Task: estimate the r2SCAN+rVV10 result for a neutral vacant selenium site (VSe) (site 3 of 3) in orthorhombic ordered W0.5Mo0.5S0.5Se1.5 (Pmn21) (24-atom cell, from the pure elements) (remark: doubtful: it includes the strain energy of another functional's geometry).
Answer: defect formation energy 3.41 eV

Task: estimate the PET-MAD-S 1.6 (machine-learned potential) result for an orthorhombic Ag3Sn(100) slab (7.2 Å film).
Answer: γ_surf 0.72 J/m2

Task: estimate the PBE result for a rhombohedral zinc silicon nitride(11-20) slab (R-3m) (5.6 Å film).
Answer: E_vac − E_VBM 5.27 eV

Q: What does SevenNet-0 (machine-learned potential) give for an iron atom occupying a nickel lattice site (FeNi) (next to 8 Al) in tetragonal MnNi3Al2 (P4/mmm) (1 in 12)?
A: The substitutional energy is 0.27 eV.